Simulation summary

Formula, Case, Theory, Remark, log10 of the pseudo-first-order Eyring rate constant per bond in s⁻¹ at 80 °C and 1 mol/L etchant
Ge–O scission by OH⁻(aq) in the Ge(OH)2F-OSiH3 cluster representing the oxide of SiGe, "3 additional explicit water molecules, 1 M etchant, associative mechanism", r2SCAN-D4/SMD//B3LYP-D4, this method missed its lab check; the change with temperature is unreliable, 6.1